We ran HSE06-D3(BJ)//r2SCAN+rVV10 with a CCSD(T) cluster correction on the etch step (*O)SiF3 + HF(g) → *OH + SiF4(g) (HF breaking the last Si-O back bond; once the site has reacted with 2 HF) on (101) surface of α-cristobalite SiO<sub>2</sub> with 4.9 fluorine atoms per square nanometer (periodic slab with a lateral area of 1.63 nm²) (remark: not checked against measurements) and found that its binding energy of the reactant to the surface (negative if bound) is -0.32 eV, its reaction energy ΔE<sub>r</sub> (free reactants → free products) is -0.04 eV, its ΔE (separated reactants → adsorbed products) is -0.41 eV and its energy required to desorb the volatile reaction product is 0.37 eV. We ran HSE06-D3(BJ)//r2SCAN+rVV10 with a CCSD(T) cluster correction on the etch step (*Si)2(*SiH)SiH + HCl(g) → (*Si)(*SiH)SiHCl + *SiH (HCl breaking the Si-Si back bond; biaxially strained by +2%) on Si(100)-(2×1), with one H on each dimer atom (1.23 nm² cell) (remark: not checked against measurements) and found that its binding energy of the reactant to the surface (negative if bound) is -0.19 eV and its reaction energy ΔE<sub>r</sub> (product relative to isolated reactants) is -0.27 eV. We ran rev-vdW-DF2//r2SCAN+rVV10 on the reaction SiHCl3(g) → SiHCl2* + Cl* (dissociative adsorption; the two halves go to the two atoms of one dimer) at whichever two nearby dimer atoms give the lowest path (bare Ge and bare Ge) on clean Ge(001)-2x1 with its in-plane lattice constant changed by −3.0% (2.41 nm² slab cell) (remark: not checked against measurements) and found that its binding energy before reaction (negative if bound) is -0.35 eV and its ΔE<sub>rxn</sub> from the separated reactants to the product is -1.33 eV. When the etch step HCl(g) → Cl (on 1 Si) + H (on 1 N) (HCl splitting its H-Cl bond, starting over Si and N) on bare β-Si3N4(0001) (1.50 nm² cell) is calculated with rev-vdW-DF2//r2SCAN+rVV10 (remark: not checked against measurements; the surface is metastable, as it has a lower form), the binding energy of the reactant to the surface (negative if bound) is -0.70 eV and the reaction energy ΔE<sub>r</sub> (product relative to isolated reactants) is -3.39 eV. When the ligand transfer O* + CF4 → O-CF3* + F*, which hands F to a top Al atom (originally bonded to 3 O) on bare α-Al2O3(0001) (1.37 nm² cell) is calculated with HSE06-D3(BJ)//r2SCAN+rVV10 (remark: not checked against measurements), the initial-state adsorption energy E<sub>ads</sub> (negative values indicate binding) is -0.34 eV and the E<sub>rxn</sub> at the lowest-energy site found, separated reactants → product is -1.44 eV. When the reaction ZrCl4 → ZrCl3* + Cl* (dissociative adsorption) on bare m-HfO<sub>2</sub>(-111) (1.31 nm² slab cell) is calculated with RPBE//r2SCAN+rVV10 (remark: not checked against measurements), the binding energy before reaction (negative if bound) is -1.05 eV and the ΔE<sub>rxn</sub> from the separated reactants to the product is -0.74 eV. When the etch step *GaF3 + HF(g) → *GaF3-F + H (on 1 O) (HF splitting its H-F bond) on fluorinated β-Ga2O3(010), with 2.9 terminal F and 8.7 bridging F per nm² (periodic slab with a lateral area of 1.37 nm²) is calculated with rev-vdW-DF2//r2SCAN+rVV10 (remark: not checked against measurements; the surface is metastable, as it has a lower form), the binding energy of the reactant to the surface (negative if bound) is -1.16 eV and the reaction energy ΔE<sub>r</sub> (product relative to isolated reactants) is -0.74 eV. We ran r2SCAN+rVV10 on the etch step HCl(g) → Cl (on 1 Ir) + H (on 1 Ir) (HCl breaking its H-Cl bond) on clean Ir(111) (lateral cell area of 1.02 nm²) (remark: not checked against measurements) and found that its initial-state adsorption energy E<sub>ads</sub> (negative values indicate binding) is -0.34 eV and its ΔE from the separated reactants to the product is -1.21 eV.